Simulation summary

DFT-PBEsol run on Ru5Ta [No. 65] finished: formation energy = -0.1 eV/atom
SevenNet-0 (machine-learned potential) run on Ba3Tl2O5Se [P4/mmm] finished: formation energy = -1.7 eV/atom
DFT-HSE06 run on Cd5HgS4Te2 [P1] finished: formation energy = -0.6 eV/atom
TM run on V4GaSiN2 [P-6m2] (remark: doubtful: it includes the strain energy of another functional's geometry) finished: formation energy = -0.9 eV/atom
DFT-r2SCAN run on ScAl2N3 [Imm2] finished: formation energy = -1.6 eV/atom
PET-OMAD-S (machine-learned potential) run on Cd2HgSe4Zn [No. 38] finished: formation energy = -0.5 eV/atom
SevenNet-0 (machine-learned potential) run on CsAuF4 (cesium tetrafluoroaurate) [No. 71] finished: formation energy = -1.7 eV/atom
PET-OMat-S (machine-learned potential) run on MgScCu4 [F-43m] finished: formation energy = -0.2 eV/atom